cerium boride (CeB$_4$) (space group #127) by DFT (r2SCAN) -> maximum atomic magnetic moment μ$_{max}$ 0.22 Bohr magnetons, magnetisation μ$_{0M}$ 0.06 T, magnitude of the spin polarization at the Fermi level 30 %
YBiTe3 (space group R3m) by r2SCAN+D4 -> B$_0$ 27 GPa
alpha-GaGeTe by HSE06+D3 -> computed minimum direct band gap 0.91 eV, bandgap calculated with spin–orbit coupling (SOC) 0.60 eV, crystallographic density D$_x$ 5.64 g/cm³, decomposition energy ΔE$_d$ (compound minus competing phases) -1 meV/atom; vs lab value: density 5.46 g/cm³ (rhombohedral, calculated from lattice parameters, X-ray)
cadmium zinc sulfide (CdZn$_4$S$_5$) (space group #36), (110) slab by DFT (r2SCAN) -> γ$_{surf}$ 0.48 J m⁻²
inverse spinel Zn2SnO4 (space group Imma) by py-sc-fermi, on r2SCAN's energies with HSE06's band edges -> log10 of the free electron concentration in cm⁻³ at 300 K 19.1, distance of the Fermi level below the conduction band edge (E$_c$ − E$_F$) at 300 K -0.08 eV, log10 of the dissolved n-type dopant concentration (atoms/cm³) 20.2
Cu23Ag17 (space group P1), (001) surface by RPBE -> γ$_{surf}$ 0.73 J m⁻²
Cu$_2$HgSnSe$_2$S$_2$ (space group #5), Mg interstitial (Mg$_\text{i}$) by a hydrogen-like model (on r2SCAN's band mass) (remark: a hydrogen-like estimate) -> depth of the donor charge transition level from the CBM 0.00 eV, trap depth of the deepest defect level, relative to the nearest band edge 0.02 eV
strontium germanide (Sr$_2$Ge) (space group #62) by DFT (r2SCAN) (remark: no self-trapped carrier was found) -> STH binding energy 0.00 eV